compound & space group & system & method & elastic strain energy [meV atom⁻¹] & σ (uniaxial, tension positive) [GPa] \\
\hline
C14 Laves phase TiFe2 & P63/mmc, #194 & +1.2% uniaxial strain along [0001] & EAM (force field) & 1.354 & 2.706 \\